Simulation summary

Crystal; Space group; Case; Functional; Remark; Result
BaPb; Cmcm; -1.6% biaxial strain in the (001) plane; rSCAN; doubtful; near-Fermi-level density of states (DOS, window half-width ≈ 0.2 eV) 0.334 states/eV per atom
WNiSi4; R-3m; under an applied pressure of 2.5 GPa; PBE; doubtful; near-Fermi-level density of states (DOS, window half-width ≈ 0.2 eV) 0.191 states/eV per atom
Mo2Ru2CP3; P3m1; -; rSCAN; -; near-Fermi-level density of states (DOS, window half-width ≈ 0.2 eV) 0.609 states/eV per atom
VSi2; P6422; on the lattice of NbSi2; r²SCAN; -; near-Fermi-level density of states (DOS, window half-width ≈ 0.2 eV) 0.566 states/eV per atom
LaRh2InSb; I4mm; -; LDA; -; near-Fermi-level density of states (DOS, window half-width ≈ 0.2 eV) 0.715 states/eV per atom
CuCr2S4; P2/m; -; revPBE; -; "near-Fermi-level density of states (DOS, window half-width ≈ 0.2 eV) 0.533 states/eV per atom; spin polarization near the Fermi level 83.26 %; highest spin moment of any atom 2.554 μ_B"
NiCdGa4Bi4; C222; at 1.5 GPa; PBEsol; -; near-Fermi-level density of states (DOS, window half-width ≈ 0.2 eV) 0.491 states/eV per atom
TiNi5; F-43m; -; PBEsol; -; near-Fermi-level density of states (DOS, window half-width ≈ 0.2 eV) 1.088 states/eV per atom
hexagonal palladium monotelluride; -; -; vdW-DF-C09; -; "near-Fermi-level density of states (DOS, window half-width ≈ 0.2 eV) 0.495 states/eV per atom; mean Fermi velocity ⟨v_F⟩ 5.918 10⁵ m/s"
RuNiGe2; P4/mmm; (001) biaxial strain, ε = -1.5%; PBE; -; "near-Fermi-level density of states (DOS, window half-width ≈ 0.2 eV) 0.477 states/eV per atom; strain energy E_s 3.914 meV atom⁻¹; direction-averaged in-plane stress σ_ip (positive for tension) -3.208 GPa"
TaNb2N3; I4/mmm; -; RPBE; -; near-Fermi-level density of states (DOS, window half-width ≈ 0.2 eV) 0.446 states/eV per atom
PdNiAs; P-62m; -; optB88-vdW; -; near-Fermi-level density of states (DOS, window half-width ≈ 0.2 eV) 0.685 states/eV per atom
Cd3Mg5; Pmm2; -; PBE+D3(BJ); -; near-Fermi-level density of states (DOS, window half-width ≈ 0.2 eV) 0.321 states/eV per atom
L12 Ni3Pd; Pm-3m; spins ferromagnetic; PBEsol; -; "near-Fermi-level density of states (DOS, window half-width ≈ 0.2 eV) 1.613 states/eV per atom; spin polarization near the Fermi level -80.34 %; highest spin moment of any atom 0.765 μ_B"
CaF2-type PtGa2; -; -; PBE; -; "near-Fermi-level density of states (DOS, window half-width ≈ 0.2 eV) 0.438 states/eV per atom; mean Fermi velocity ⟨v_F⟩ 9.584 10⁵ m/s; isotropic shear modulus μ (Hill approximation) 20.10 GPa; Hill-averaged Young's modulus 56.83 GPa; C11 126.7 GPa; C12 101.8 GPa"
PbVO2S; P4/mmm; under an applied pressure of 3 GPa; PBE; -; "near-Fermi-level density of states (DOS, window half-width ≈ 0.2 eV) 0.321 states/eV per atom; spin polarization near the Fermi level 76.56 %; highest spin moment of any atom 1.038 μ_B"
La2MnCoSi2; P-4m2; (001) biaxial strain, ε = +2%; PBE; -; "near-Fermi-level density of states (DOS, window half-width ≈ 0.2 eV) 0.902 states/eV per atom; spin polarization near the Fermi level -20.77 %; highest spin moment of any atom 0.577 μ_B; strain energy E_s 7.608 meV atom⁻¹; direction-averaged in-plane stress σ_ip (positive for tension) 3.051 GPa"
Fe3AlSi; Pm-3m; -; LAK; doubtful; "near-Fermi-level density of states (DOS, window half-width ≈ 0.2 eV) 0.673 states/eV per atom; spin polarization near the Fermi level -60.64 %"
NaKCoF4; I4mm; in the unit cell of NaKMnF4; vdW-DF; -; "near-Fermi-level density of states (DOS, window half-width ≈ 0.2 eV) 0.804 states/eV per atom; spin polarization near the Fermi level -100 %; highest spin moment of any atom 2.680 μ_B"
InGaAsSb; P3m1; -; PBE+D3(BJ); -; near-Fermi-level density of states (DOS, window half-width ≈ 0.2 eV) 0.094 states/eV per atom
NbPBr; P3m1; in the unit cell of NbAsBr; rev-vdW-DF2; -; "near-Fermi-level density of states (DOS, window half-width ≈ 0.2 eV) 1.312 states/eV per atom; mean Fermi velocity ⟨v_F⟩ 1.873 10⁵ m/s"
Hf2P; P-62m; (0001) biaxial strain, ε = -1.5%; PBEsol; -; "near-Fermi-level density of states (DOS, window half-width ≈ 0.2 eV) 0.538 states/eV per atom; strain energy E_s 7.017 meV atom⁻¹; direction-averaged in-plane stress σ_ip (positive for tension) -4.581 GPa"
NbW3; Pm-3m; in the unit cell of NbZn3; PBEsol; -; "near-Fermi-level density of states (DOS, window half-width ≈ 0.2 eV) 1.231 states/eV per atom; mean Fermi velocity ⟨v_F⟩ 4.184 10⁵ m/s; C11 38.49 GPa; C12 607.2 GPa; C44 -213.3 GPa; direction-averaged Drude plasma frequency 8.404 eV"
TaPt2Te6; C2/m; under an applied pressure of 1.5 GPa; r²SCAN+D3(BJ); -; near-Fermi-level density of states (DOS, window half-width ≈ 0.2 eV) 0.444 states/eV per atom
TaRu3; Pm-3m; -; PBE; -; "near-Fermi-level density of states (DOS, window half-width ≈ 0.2 eV) 1.150 states/eV per atom; mean Fermi velocity ⟨v_F⟩ 4.696 10⁵ m/s; isotropic shear modulus μ (Hill approximation) 130.5 GPa; Hill-averaged Young's modulus 338.7 GPa; C11 393.9 GPa; C12 221.7 GPa"
TiNb4Ru5; P4/mmm; -; rSCAN; -; near-Fermi-level density of states (DOS, window half-width ≈ 0.2 eV) 0.998 states/eV per atom
cubic perovskite SrTaO3; Pm-3m; -; PBEsol; -; near-Fermi-level density of states (DOS, window half-width ≈ 0.2 eV) 0.222 states/eV per atom
HgBa2FeO4; P4/mmm; -; PBEsol; -; "near-Fermi-level density of states (DOS, window half-width ≈ 0.2 eV) 0.212 states/eV per atom; spin polarization near the Fermi level -22.98 %; highest spin moment of any atom 2.705 μ_B"
Pd5PtGeSi2; Amm2; -; PBE; -; near-Fermi-level density of states (DOS, window half-width ≈ 0.2 eV) 0.204 states/eV per atom
cobalt monosilicide; Fm-3m; -; WC; -; "near-Fermi-level density of states (DOS, window half-width ≈ 0.2 eV) 0.761 states/eV per atom; mean Fermi velocity ⟨v_F⟩ 4.250 10⁵ m/s"
Hf2AgCd; P4mm; -1.5% biaxial strain in the (001) plane; PBEsol; -; "near-Fermi-level density of states (DOS, window half-width ≈ 0.2 eV) 0.443 states/eV per atom; mean Fermi velocity ⟨v_F⟩ 4.941 10⁵ m/s; strain energy E_s 3.403 meV atom⁻¹; direction-averaged in-plane stress σ_ip (positive for tension) -1.405 GPa"
BaNi2GeAs; C2/m; -; PBE; -; near-Fermi-level density of states (DOS, window half-width ≈ 0.2 eV) 0.650 states/eV per atom